Simulation summary

crystal, case, method, remark, result
gaseous SiCl2(OMe2), name: dichloro(dimethyl ether)silicon, binary-encounter-Bethe (BEB) theory on G0W0 levels//ωB97X-D3(BJ), not checked against measurements, total electron ionization cross section at 10 eV 0.321 Å²; total electron ionization cross section at 12 eV 1.06 Å²; total electron ionization cross section at 15 eV 3.29 Å²; total electron ionization cross section at 20 eV 7.40 Å²; total electron ionization cross section at 30 eV 13.2 Å²; total electron ionization cross section at 50 eV 17.7 Å²
gaseous FeBr2(CO)2, name: dibromodicarbonyliron, binary-encounter-Bethe (BEB) theory on Hartree-Fock orbitals with an ωB97M-V threshold, not checked against measurements; its ionization threshold is unsure, total electron ionization cross section at 10 eV 0.0188 Å²; total electron ionization cross section at 12 eV 0.749 Å²
gaseous MoCl5(NHMe2), name: pentachloro(dimethylamine)molybdenum, binary-encounter-Bethe (BEB) theory on Hartree-Fock orbitals with an ωB97M-V threshold, not checked against measurements; its ionization threshold is unsure, total electron ionization cross section at 10 eV 0.0754 Å²; total electron ionization cross section at 12 eV 0.277 Å²
gaseous SiH3(NsBu2), name: (di-sec-butylamino)silane (DSBAS), binary-encounter-Bethe (BEB) theory on G0W0 levels//ωB97X-D3(BJ), not checked against measurements, total electron ionization cross section at 10 eV 0.282 Å²; total electron ionization cross section at 12 eV 0.744 Å²; total electron ionization cross section at 15 eV 3.81 Å²; total electron ionization cross section at 20 eV 10.8 Å²; total electron ionization cross section at 30 eV 20.9 Å²; total electron ionization cross section at 50 eV 28.8 Å²
gaseous MeCp, name: methylcyclopentadienyl radical, binary-encounter-Bethe (BEB) theory on Hartree-Fock orbitals with an ωB97M-V threshold, not checked against measurements; its ionization threshold is unsure, total electron ionization cross section at 10 eV 0.565 Å²; total electron ionization cross section at 12 eV 1.19 Å²
gaseous SnMe3(OiPr), name: isopropoxotrimethyltin, binary-encounter-Bethe (BEB) theory on G0W0 levels//ωB97X-D3(BJ), not checked against measurements, total electron ionization cross section at 10 eV 0.0850 Å²; total electron ionization cross section at 12 eV 0.881 Å²; total electron ionization cross section at 15 eV 3.20 Å²; total electron ionization cross section at 20 eV 8.98 Å²; total electron ionization cross section at 30 eV 17.1 Å²; total electron ionization cross section at 50 eV 23.4 Å²
gaseous PdCl, name: palladium monochloride, binary-encounter-Bethe (BEB) theory on G0W0 levels//ωB97X-D3(BJ), not checked against measurements, total electron ionization cross section at 10 eV 0.0395 Å²; total electron ionization cross section at 12 eV 0.764 Å²; total electron ionization cross section at 15 eV 2.44 Å²; total electron ionization cross section at 20 eV 4.76 Å²; total electron ionization cross section at 30 eV 7.62 Å²; total electron ionization cross section at 50 eV 9.81 Å²
gaseous SiPhF3, name: trifluoro(phenyl)silane, binary-encounter-Bethe (BEB) theory on G0W0 levels//ωB97X-D3(BJ), not checked against measurements, total electron ionization cross section at 10 eV 0.0366 Å²; total electron ionization cross section at 12 eV 0.611 Å²; total electron ionization cross section at 15 eV 1.91 Å²; total electron ionization cross section at 20 eV 5.21 Å²; total electron ionization cross section at 30 eV 11.1 Å²; total electron ionization cross section at 50 eV 16.6 Å²
gaseous Os(OH)4, name: tetrahydroxoosmium, binary-encounter-Bethe (BEB) theory on Hartree-Fock orbitals with an ωB97M-V threshold, not checked against measurements; its ionization threshold is unsure; a ground state's spin is unsure, total electron ionization cross section at 10 eV 0.0379 Å²; total electron ionization cross section at 12 eV 0.158 Å²
gaseous Ir(SiH3), name: (silyl)iridium, binary-encounter-Bethe (BEB) theory on G0W0 levels//ωB97X-D3(BJ), not checked against measurements, total electron ionization cross section at 10 eV 0.431 Å²; total electron ionization cross section at 12 eV 1.60 Å²; total electron ionization cross section at 15 eV 3.96 Å²; total electron ionization cross section at 20 eV 7.10 Å²; total electron ionization cross section at 30 eV 10.7 Å²; total electron ionization cross section at 50 eV 12.8 Å²
gaseous AlBr3(NCMe), name: (acetonitrile)tribromoaluminium, binary-encounter-Bethe (BEB) theory on G0W0 levels//ωB97X-D3(BJ), not checked against measurements, total electron ionization cross section at 10 eV 0.0276 Å²; total electron ionization cross section at 12 eV 1.73 Å²; total electron ionization cross section at 15 eV 5.38 Å²; total electron ionization cross section at 20 eV 10.7 Å²; total electron ionization cross section at 30 eV 17.5 Å²; total electron ionization cross section at 50 eV 22.1 Å²
gaseous IrBr(CO)3, name: bromotricarbonyliridium, binary-encounter-Bethe (BEB) theory on Hartree-Fock orbitals with an ωB97M-V threshold, not checked against measurements, total electron ionization cross section at 10 eV 0.143 Å²
gaseous ScMe2(OH), name: hydroxodimethylscandium, binary-encounter-Bethe (BEB) theory on G0W0 levels//ωB97X-D3(BJ), not checked against measurements, total electron ionization cross section at 10 eV 0.240 Å²; total electron ionization cross section at 12 eV 0.899 Å²; total electron ionization cross section at 15 eV 2.64 Å²; total electron ionization cross section at 20 eV 5.67 Å²; total electron ionization cross section at 30 eV 9.65 Å²; total electron ionization cross section at 50 eV 12.7 Å²
gaseous GaMe2(acac), name: (acetylacetonato)dimethylgallium, binary-encounter-Bethe (BEB) theory on G0W0 levels//ωB97X-D3(BJ), not checked against measurements, total electron ionization cross section at 10 eV 0.205 Å²; total electron ionization cross section at 12 eV 1.00 Å²; total electron ionization cross section at 15 eV 3.18 Å²; total electron ionization cross section at 20 eV 8.56 Å²; total electron ionization cross section at 30 eV 16.5 Å²; total electron ionization cross section at 50 eV 23.3 Å²
gaseous SiCl2(OMe), name: dichloro(methoxo)silicon, binary-encounter-Bethe (BEB) theory on G0W0 levels//ωB97X-D3(BJ), not checked against measurements, total electron ionization cross section at 10 eV 0.104 Å²; total electron ionization cross section at 12 eV 0.316 Å²; total electron ionization cross section at 15 eV 1.83 Å²; total electron ionization cross section at 20 eV 5.05 Å²; total electron ionization cross section at 30 eV 9.67 Å²; total electron ionization cross section at 50 eV 13.5 Å²
gaseous Pd(NH2)(hfac), name: amido(hexafluoroacetylacetonato)palladium, binary-encounter-Bethe (BEB) theory on G0W0 levels//ωB97X-D3(BJ), not checked against measurements, total electron ionization cross section at 10 eV 0.0704 Å²; total electron ionization cross section at 12 eV 0.790 Å²; total electron ionization cross section at 15 eV 2.41 Å²; total electron ionization cross section at 20 eV 6.57 Å²; total electron ionization cross section at 30 eV 14.5 Å²; total electron ionization cross section at 50 eV 22.7 Å²
gaseous SeEtF, name: ethylfluoroselenium, binary-encounter-Bethe (BEB) theory on G0W0 levels//ωB97X-D3(BJ), not checked against measurements, total electron ionization cross section at 10 eV 0.196 Å²; total electron ionization cross section at 12 eV 0.615 Å²; total electron ionization cross section at 15 eV 1.55 Å²; total electron ionization cross section at 20 eV 3.87 Å²; total electron ionization cross section at 30 eV 7.36 Å²; total electron ionization cross section at 50 eV 10.3 Å²
gaseous Hf(SMe)4, name: tetrakis(methanethiolato)hafnium, binary-encounter-Bethe (BEB) theory on G0W0 levels//ωB97X-D3(BJ), not checked against measurements, total electron ionization cross section at 10 eV 0.645 Å²; total electron ionization cross section at 12 eV 3.34 Å²; total electron ionization cross section at 15 eV 7.94 Å²; total electron ionization cross section at 20 eV 16.0 Å²; total electron ionization cross section at 30 eV 26.4 Å²; total electron ionization cross section at 50 eV 33.4 Å²
gaseous SeH(OEt), name: ethoxohydridoselenium, binary-encounter-Bethe (BEB) theory on G0W0 levels//ωB97X-D3(BJ), not checked against measurements, total electron ionization cross section at 10 eV 0.174 Å²; total electron ionization cross section at 12 eV 0.692 Å²; total electron ionization cross section at 15 eV 1.97 Å²; total electron ionization cross section at 20 eV 4.64 Å²; total electron ionization cross section at 30 eV 8.49 Å²; total electron ionization cross section at 50 eV 11.6 Å²